Simulation summary

- ordered Cd0.5Mg0.5MoO4 (P2): PBE mean distance from Mo to its 4 nearest neighbours 1.837 Å
- ordered Pb2Mo0.5W0.5O5 (Cm): PBE mean distance from Mo to its 4 nearest neighbours 1.784 Å, mean distance from W to its 4 nearest neighbours 1.802 Å